DFT results

Crystal	Space group	Case	Functional	Remark	Result
CHCO* → CHC* + O* on Ru(10-15)	-	-	optB88-vdW//rev-vdW-DF2	the same calculation in rev-vdW-DF2 missed its lab check	activation barrier from the adsorbed reactant 0.69 eV
vacant O site in amorphous InGaZnO4	-	-	DFT-r2SCAN	a learned potential made the glass; probably too shallow; leaves out levels buried in the valence band; some of its traps are shallow in r2SCAN, and may ionise in a larger cell	standard deviation over sites of the filled Kohn-Sham defect level (charge 0) 0.30 eV
amorphous phase of In-Ga-Zn-O with 4:2:3 cation stoichiometry	-	Zn atom (bonded to 4 O; 3.09 Å from the defect) at an O vacancy holding two H (charge +2; as one H on metal and a hydroxyl; the missing O was bonded to 3 In; nearest metals In at 2.0 Å, In at 2.2 Å, In at 2.2 Å, Ga at 3.0 Å and Zn at 3.1 Å)	LAK on r2SCAN geometries	such values missed their lab check; a learned potential made the glass	quadrupole coupling C_Q of ⁶⁷Zn 21.2 MHz
BCC W(110) to CsCl-type RhAl(110) contact	-	lower crystal first, 11:6 ratio of surface cells, max. strain 0.9%, 9° between close-packed directions of adjacent crystals	DFT-PBEsol	the same calculation in r2SCAN missed its lab check; an idealized interface	work of adhesion (between the lower W and the upper RhAl) 4.05 J/m²
amorphous phase of In-Ga-Zn-O with 2:3:1 cation stoichiometry	-	Ga atom (bonded to 5 O; to 4 O without the defect; 3.61 Å from the defect) at interstitial H (charge +1; as a hydroxyl; nearest metals Ga at 2.4 Å, Ga at 2.5 Å, Ga at 2.8 Å, Ga at 2.8 Å and In at 3.2 Å)	LAK on r2SCAN geometries	such values missed their lab check; a learned potential made the glass	quadrupole coupling C_Q of ⁷¹Ga -23.7 MHz
gas-phase dissociative ionization e⁻ + SeH(OMe) → SeH⁺ + OCH3 + 2 e⁻	-	-	CCSD(T)//ωB97X-D3(BJ)	not checked against measurements	thermochemical threshold energy at 0 K 11.93 eV
ZrCoP	Pnma	relaxed using the r2SCAN functional, b the shortest axis and c the longest	HSE06 + Boltzmann transport with a constant relaxation time	the same calculation in r2SCAN missed its lab check on Hall coefficients for a constant mean free path; its Fermi surface is small, so slight doping could change this greatly	ordinary weak-field Hall coefficient at 295 K (negative if electron-like) (field along a) -248 ×10⁻¹⁰ m³/C; ordinary weak-field Hall coefficient at 295 K (negative if electron-like) (field along b) 20.6 ×10⁻¹⁰ m³/C; ordinary weak-field Hall coefficient at 295 K (negative if electron-like) (field along c) 148 ×10⁻¹⁰ m³/C; ordinary weak-field Hall coefficient at 295 K (negative if electron-like) (averaged over directions) -26.5 ×10⁻¹⁰ m³/C
a-Al2O3/a-InGaZn4O7 interface with a nearby oxygen vacancy	-	at a depth of 3.7 Å in amorphous InGaZn4O7 from interface 1, with 1 In and 3 Zn nearest neighbors	TASK	one site in one model; not converged with the cell's size; a lower structure may be missing; the same calculation in HSE06 missed its lab check	effective correlation energy U (charge +1) -0.32 eV
polar orthorhombic (Pca21) ZrO2 with La on 6.25% of the cation sites, Ti on 3.12% of the cation sites and compensating vacancies on 1.56% of the O sites	-	stress-free, one quasi-random Zr29La2TiO63 cell, uniform polarization reversal with oxygen crossing the cation planes, through Pbcm	r2SCAN+rVV10	not checked against measurements	switching barrier 117.7 meV per formula unit; energy of the reversed state relative to the start, with the dopants left in place 5.6 meV per formula unit; spontaneous polarization (half the charge switched along c) 66.3 μC/cm²
bare Co(0001)	-	C atom (bonded to 3 H and N; one of 2 alike) of intact adsorbed SiMe3(NMe2), coverage 1.19 per nm²	RPBE ΔSCF on r2SCAN+rVV10 geometries	its lab check passed, but had no case like this	core-level C 1s binding energy (from the Fermi level, calibrated to one measured line) 285.51 eV
polar Pca2₁ ZrO2 with cation-site fractions of 3.12% Y and 3.12% Ta	-	fully relaxed (zero stress), one Zr30YTaO64 SQS realization, single ferroelectric domain, Voigt axes 1 ∥ long lattice vector and 3 ∥ P counted from fluorite	DFT-HSE06	not checked against measurements	elastic constant C44 89 GPa; elastic constant C55 81 GPa; elastic constant C66 120 GPa
amorphous HfO2 with 6.7 OH per nm²	-	reaction O-H* + HfCl4 → O-HfCl3* + HCl at a full inhibitor layer of bis(dimethylamino)dimethylsilane (bound by SiMe2(NMe2)2 + H* → SiC4H12N* + C2H7N; 1.7 per nm²), 1.19 nm² cell	r2SCAN+rVV10	not checked against measurements; one patch of a glass that a learned potential made; other bonds change too	reaction energy (from the separated reactants to the adsorbed products) -2.23 eV; reaction energy (from the separated reactants to the separated products) -1.84 eV
aniline adsorbed on Mo(110), with half a layer of O in threefold hollows (2×1)	-	associative (non-dissociative) adsorption at 0.89 nm⁻²	vdW-DF2	not checked against measurements	adsorption energy (negative if bound) -1.03 eV
the reaction CCHCHCHC* → CHCHCHC* + C* on Al/Sc-terminated Al3Sc(111)	-	-	harmonic transition-state theory on r2SCAN+rVV10//rev-vdW-DF2	the same calculation in rev-vdW-DF2 missed its lab check on barriers; an adsorbed atom has sunk below the surface	log10 of the backward rate constant in s⁻¹ (300 °C, per site at unit coverages) -1.5
magnesium aluminum oxide spinel	-	Be_Al, Δμi = 0 for all elements, relative to the elemental phases	r2SCAN with HSE06 band edges	not checked against measurements	formation energy with Fermi level in mid gap 3.24 eV; most stable charge with Fermi level in mid gap -1 e
the gas-phase reaction PMe2(NEtMe) → PMe2 + NEtMe	-	-	PBE0-D3(BJ)	-	P-N distance to the leaving ligand in the reactant 1.701 Å; total Wiberg-Mayer bond order to the leaving ligand 0.93; relaxed force constant of the bond that breaks 365 N/m; Bader charge on the leaving ligand in the reactant -0.70 e; electronic dissociation energy to unrelaxed fragments 300 kJ/mol